r2SCAN meta-GGA predicts that Na2Ag2USe4 (C2/m) has a nearest-neighbour bond length d(Ag–Se) of 2.62 angstrom, a nearest-neighbour bond length d(U–Se) of 2.88 angstrom and a nearest-neighbour bond length d(Na–Se) of 2.98 angstrom.